First-principles data

crystal; space group; system; theory; remark; result
gas-phase dissociation AlH2(NMe3)⁺ → AlH(NMe3) + H⁺; -; -; ωB97M-V//ωB97X-D3(BJ); not checked against measurements; D(0 K) 10.76 eV
beta-Ga₂O₃; -; W_Ga center, Ga sublattice position coordinated by 6 O atoms, mean separation 2.00 Å, total spin magnetization 0 μB (charge state +3), 1 μB (charge state +2); HISS; "the host also self-traps holes; such values missed their lab check"; FWHM at 0 K of the luminescence from hole capture by a centre of charge +2 0.56 eV
(101̄4) NiCl₂; -; reaction NiBr2* → Ni vacancy + NiBr2(g) at a top Ni atom (originally bonded to 5 Cl), periodic surface cell, 1.44 nm² in area; ωB97M-V//r²SCAN+rVV10; not checked against measurements; E_des(etch product) 3.44 eV
Pca2_1 ZrO₂ (100) slab in vacuum (6 cation layers); -; polar axis c, 1×2 cell, bare, doped with 1 Al for Zr and 1 interstitial H per 51 Å² cell, dopants in the second cation layer; r²SCAN on r²SCAN+rVV10 geometries; "the same calculation in r2SCAN+rVV10 missed its lab check; the doped film is only metastable; the doped film is only metastable with the dopants in the middle"; Al segregation energy with respect to the middle of the slab (negative values favor segregation) -0.246 eV per Al
gaseous TiClBr; -; name: bromochlorotitanium; ωB97M-V//ωB97X-D3(BJ); "a ground state's spin is unsure; the ion may have a lower form"; "contribution of titanium 3d atomic orbitals to the molecular orbital holding the excess electron in the relaxed anion 94 %; excess-electron orbital RMS radius (optimised anion) 1.1 Å"
amorphous InGaZnO4 (cooled at 270 K/ps); -; random atom, defect-free; LAK ΔSCF on r²SCAN geometries; "not checked against measurements; a learned potential made the glass"; 1σ scatter in ΔE_B(Zn 2p) over 16 sites 0.29 eV
alpha-quartz SiO2; P3221; C on O's site next to Mg on Si's site, charge -1, spin 1/2, about C1 symmetry, nucleus: C with 1 O at 1.40 Å, 1 Si at 1.79 Å and 1 Mg at 2.06 Å, part of the defect and with the most spin; HSE; -; "isotropic ¹³C hyperfine coupling constant 84.8 MHz; dipolar part of the ¹³C hyperfine interaction, (A∥ − A_iso)/2 68.6 MHz; ∫(ρ↑ − ρ↓) dV over the atom's Voronoi cell 0.753 electrons; net s-electron spin within the atom's projector augmented-wave sphere 0.025 electrons; l = 1 component of the spin population in the atom's PAW sphere 0.362 electrons"
F atom transfer from adsorbed SiH₂F₂ to the Si-terminated Mo₃Si(110) surface, leaving SiH₂F*; -; -; harmonic transition-state theory on rev-vdW-DF2; this method missed its lab check on barriers; "log10 of the forward rate constant in s⁻¹ at 200 °C 5.7; log10 of the forward rate constant in s⁻¹ at 300 °C 6.9; log10 of the forward rate constant in s⁻¹ at 400 °C 7.8; log10(k_rev/s⁻¹) at 300 °C, per site at unit coverages 10.5; reactive sticking coefficient at 300 °C (log10) 0.0"
isolated Hf atom on defective free-standing ML 1H-WS₂ (one V_S, upper S sublayer); -; at its adsorption site for approach from above; r²SCAN+rVV10; this method missed its lab check; signed height from the midplane of the layer, positive above 2.00 Å
bare W(110); -; "reaction Hf(NEtMe)4 → C12H31HfN4* + H* (by C-H scission; Hf(NEtMe)4 = tetrakis(ethylmethylamido)hafnium) at a full inhibitor layer of bis(dimethylamino)dimethylsilane (bound by SiMe2(NMe2)2 → SiC4H12N* + C2H6N*; 1.3 per nm²), 1.48 nm² cell"; rev-vdW-DF2//r²SCAN+rVV10; "not checked against measurements; a product has no bond to the surface, and might desorb"; reaction energy from the separated reactants to the adsorbed products 0.16 eV
the first transition state in the aqueous cleavage of the Ge-H bond of Ge(GeH3)2F-H (a cluster model of germanium) by HF; -; "3 further explicit waters, etchant at 1 mol/L, associative path; at this point: Ge-F forms and 2 H transfers"; ωB97M-V/SMD//B3LYP-D4; -; "Wiberg bond index of the Ge–H bond to the leaving group 0.94; intrinsic atomic orbital (IAO) charge on the Ge center 0.63 e; IAO charge q(H) of the leaving atom -0.09 e; Wiberg index for the partially formed Ge-F bond 0.18"
SiO2 on Si(001) under 1.5% biaxial tension; -; Si dangling bond (backed by three Si, a centre of the Pb family) near the interface, 0.9 Å from interface 1 on the Si side; HSE; one site in one model; "total spin magnetic moment (q = 0) 1 μB; shortest bond length of the Si atom, to Si, charge state 0 2.302 Å; intrinsic atomic orbital (IAO) partial charge of Si in charge state 0 -0.08 e; largest atomic Hirshfeld spin population, on Si, charge state 0 0.58 μB"
gas-phase reaction Hdmap → CH3N(CH3)CH2CHCH2 + H2O; -; Hdmap: 1-dimethylamino-2-propanol; optB88-vdW//PBE0-D3(BJ); the same calculation in ωB97M-V missed its lab check on main-group barriers; enthalpy of activation at 298 K for a single step 244.0 kJ mol⁻¹
Pd₅InAs; P4/mmm; structure optimized with r2SCAN; r²SCAN; -; "G/A (ballistic) across (001) 0.266 ×10¹⁵ S/m²; G/A (ballistic) across (100) 0.205 ×10¹⁵ S/m²; G/A (ballistic) across (110) 0.217 ×10¹⁵ S/m²; G/A (ballistic) across (101) 0.225 ×10¹⁵ S/m²; G/A (ballistic) across (111) 0.221 ×10¹⁵ S/m²"
amorphous InZnO_x (In/Zn = 1/1); -; "Zn atom (with a share of the trapped electrons; neighbours O at 1.82, 1.87 and 1.90 Å; nearest metal Zn at 2.89 Å; 3.33 Å from the defect) at an O vacancy (charge 0; the missing O was bonded to 3 In and 1 Zn; nearest metals Zn at 1.8 Å, In at 2.0 Å, In at 2.5 Å, In at 2.7 Å and Zn at 2.8 Å)"; LAK on r²SCAN geometries; "such values missed their lab check; a learned potential made the glass"; "electric quadrupole interaction constant C_Q(⁶⁷Zn) 55.8 MHz; electric field gradient asymmetry parameter 0.45"
hexagonal La₂O₃; P3̄m1; V_O-V_O, charge +1, spin 1/2, on the O site with 6 La at a mean 2.73 Å and the O site with 4 La at a mean 2.39 Å, about Cs symmetry, nucleus: La with 6 O at 2.35 to 2.71 Å, with the most spin; PBEsol on HSE06 geometries; -; ∫(ρ↑ − ρ↓) dV over the atom's Voronoi cell 0.148 electrons
wurtzite GaN; P63mc; interstitial Ag, with the pure elements as reservoirs; r²SCAN with HSE06 band edges; "a lower state may be missing; not checked against measurements"; "defect formation enthalpy with the Fermi energy at midgap 6.66 eV; favoured charge state with the Fermi energy at the middle of the band gap 1 e"
cyclo[C(CH2CH3)CH2CH2CH2CH2CH2] adsorbed on Ru(0001); -; -; rev-vdW-DF2; -; "nearest surface Ru distance from adsorbate C 2.22 Å; largest C-C bond length inside the adsorbate 1.54 Å"
gas-phase dissociative electron attachment e⁻ + n-C3F7I → n-C3F7 + I⁻; -; parent molecule: heptafluoro-1-iodopropane; ωB97M-V//ωB97X-D3(BJ); not checked against measurements; E_th (thermochemical, 0 K) -0.78 eV
amorphous 2:2:1 indium-gallium-zinc oxide; -; O atom (bonded to 2 In and 1 Ga at 1.84 to 2.14 Å), defect-free quenched configuration #8; HSE06 on r²SCAN geometries; "such values missed their lab check; a learned potential made the glass"; ¹⁷O quadrupole coupling C_Q (eQV_zz/h) 5.38 MHz
(111) surface of silicon with one H atop every top-layer Si atom; -; etch step (*Si)SiI3 + I(g) → *Si• + SiI4(g) (I• breaking the last Si-Si back bond), periodic surface cell, 1.15 nm² in area; RPBE//r²SCAN+rVV10; "not checked against measurements; its electronic state is in doubt"; E_des of the gaseous product -0.32 eV
the gas-phase reaction Hf(OSiMe3)4 → Hf(OSiMe3)3 + OSiMe3; -; -; ωB97M-V//PBE0-D3(BJ); not checked against measurements; "enthalpy of bond dissociation at 298 K 584.0 kJ mol⁻¹; ΔG_rxn at 298 K and 1 bar 520 kJ mol⁻¹; ΔG_rxn at 500 K and 1 bar 473 kJ mol⁻¹; ΔG_rxn at 700 K and 1 bar 428 kJ mol⁻¹"
bare (110) face of molybdenum; -; "reaction [O]* + Ru(tmm)(CO)3 → [O]Ru(tmm)(CO)2* + CO (Ru(tmm)(CO)3 = tricarbonyl(trimethylenemethane)ruthenium) at a full inhibitor layer of acetic acid (bound by AcOH → C2H3O* + O* + ½ H2; 3.9 per nm²), less one molecule per cell,, 1.54 nm² supercell, gas pressure 10 Pa"; transition-state theory on r²SCAN+rVV10; "not checked against measurements; from a constrained structure, not a true saddle; the top may be a constrained point on the way into the layer; with estimated vibrations"; "Arrhenius activation energy of the surface reaction starting from the adsorbed state at 250 °C 0.59 eV; log10 of the pre-exponential factor for the reaction from the adsorbed state in s⁻¹ at 250 °C 13.1; log10 of the rate constant from the adsorbed state in s⁻¹ at 250 °C 7.4; base-10 logarithm of the reverse rate coefficient in s⁻¹ at 250 °C 2.1; log10 of forward reaction events per site per second at 250 °C, disregarding the reverse reaction 0.0"
hydrogen loss from adsorbed MoO(OH) (MoO(OH)* → MoO₂* + H*) on the Mo/Si-terminated (110) slab of tetragonal MoSi₂; -; -; harmonic transition-state theory on RPBE//rev-vdW-DF2; -; "log10 of the forward rate constant in s⁻¹ at 200 °C 4.1; log10 of the forward rate constant in s⁻¹ at 300 °C 5.6; log10 of the forward rate constant in s⁻¹ at 400 °C 6.6; log10(k_rev/s⁻¹) at 300 °C, per site at unit coverages 4.0"